Simulation summary

We ran PBE on Rh₂Te [#225] and found that its atomic volume is 18.5 Å^3/atom.
We ran HSE06 on Ra₂AcSbO₆ [#4] and found that its atomic volume is 17.5 Å^3/atom.